* NiAs-type VP (P63/mmc), (10-10) surface, 10.7 Å film: PW91 density of states within about 0.2 eV of the Fermi level 0.884 states/eV per atom
* (11-20)-oriented WC-type WN surface, 8.5 Å film: r2SCAN meta-GGA work function 4.54 eV; vs experimental value: WN (phase not stated): work function = 5 eV
* NbSnS2 (P63/mmc): r2SCAN meta-GGA density of states within about 0.4 eV of the Fermi level 0.331 states/eV per atom
* RuCuAl4 (R-3m): PET-MAD-S 1.6 (machine-learned potential) shear modulus (Hill average) 42.75 GPa, Young's modulus (Hill average) 113.9 GPa, elastic constant C11 174.3 GPa, elastic constant C12 89.58 GPa, elastic constant C13 78.10 GPa, elastic constant C33 180.7 GPa
* MnBi2Te4 (R-3m): PBE+D3(BJ) formation energy -0.21 eV per atom
* CsFeSe2 (Immm), neutral Cs-site vacancy (V_Cs), 32-atom cell, from the pure elements: PET-OMat-S (machine-learned potential) formation energy 2.17 eV
* Sb2SeTe2 (R3m), two-dimensional crystal, 1 layer: rev-vdW-DF2 formation energy -0.08 eV per atom
* β-InSe (P63/mmc), sheet, 1 layer: PET-MAD-S 1.6+D3(BJ) (machine-learned potential) formation energy -0.61 eV per atom